Computed values

Q: What does HSE06 hybrid DFT give for an O vacancy with added F near the interface of amorphous Al2O3 on β-Ga2O3(-201) (3.3 Å into the β-Ga2O3 from interface 1) (remark: one site in one model; not checked against measurements)?
A: The energy gain on capture of a free F atom (positive if bound) without change of the charge state +1 is 6.27 eV, the binding energy (positive if bound) relative to a free F atom (Fermi level at the VBM of β-Ga2O3) is 3.01 eV, the binding energy (positive if bound) relative to a free F atom (Fermi level at mid-gap of β-Ga2O3) is 5.11 eV and the binding energy (positive if bound) relative to a free F atom (Fermi level at the CBM of β-Ga2O3) is 4.94 eV.